crystal	symmetry	system	method	remark	result
CsCN$_5$O$_2$	Cc, #9	-	DFT-PBEsol	doubtful	m$_h$* (harmonic average over directions) 8.938 mₑ
In2CN2O2	P-3m1	-	DFT-r2SCAN	doubtful	m$_h$* (harmonic average over directions) 1.354 mₑ
Ca$_3$MgMo$_4$O$_{16}$	C2, #5	sheared by +4.5% between the [001] and [010] axes	DFT-PBEsol	doubtful	m$_h$* (harmonic average over directions) 3.534 mₑ
InCuGeS$_3$	Ama2, #40	-	DFT-r2SCAN	-	m$_h$* (harmonic average over directions) 0.924 mₑ
GeSb$_4$S$_7$	P$\bar{3}$m1, #164	under biaxial strain of +0.75% in the (0001) plane	GLLB-SC	doubtful	m$_h$* (harmonic average over directions) 0.603 mₑ
ScGaF$_6$	R$\bar{3}$, #148	-	DFT-PBEsol	doubtful: two programs disagree under PBEsol	m$_h$* (harmonic average over directions) 5.263 mₑ
carbon diselenide	Pbcn, #60	-	DFT (LDA)	-	m$_h$* (harmonic average over directions) 0.543 mₑ
Mg$_5$ZnSTe$_5$	P3m1, #156	-	DFT-PBEsol	-	m$_h$* (harmonic average over directions) 0.452 mₑ; Hill-averaged shear modulus G$_H$ 13.14 GPa; E$_{VRH}$ 35.52 GPa; C$_{11}$ 58.47 GPa; C$_{12}$ 31.81 GPa
PbMnZnF$_6$	P312, #149	-	BEEF-vdW	doubtful	m$_h$* (harmonic average over directions) 5.156 mₑ
Ga$_2$CS	I$\bar{4}$2d, #122	-	MS2	-	m$_h$* (harmonic average over directions) 0.324 mₑ
Na3PO4	I-42m	on the lattice of Ag3PO4	AM05	-	m$_h$* (harmonic average over directions) 4.934 mₑ
Hg$_3$Bi$_2$S$_2$Cl$_8$	C2/m, #12	-	r2SCAN+D4	-	m$_h$* (harmonic average over directions) 1.598 mₑ
Sc$_2$InSbO$_6$	R3, #146	-	DFT-r2SCAN	-	m$_h$* (harmonic average over directions) 2.621 mₑ; Hill-averaged shear modulus G$_H$ 60.17 GPa; E$_{VRH}$ 157.7 GPa; C$_{11}$ 253.9 GPa; C$_{12}$ 138.2 GPa
CI3F	Pnma	on the lattice of CBr3F	r2SCAN+D3(BJ)	-	m$_h$* (harmonic average over directions) 0.772 mₑ
MgHgSeTe	Pmm2, #25	in the CdHgSeTe lattice	DFT-PBEsol	-	m$_h$* (harmonic average over directions) 0.122 mₑ
C$_{12}$H$_{30}$I$_4$N$_2$	C2/m, #12	-	DFT-r2SCAN	doubtful	m$_h$* (harmonic average over directions) 2.906 mₑ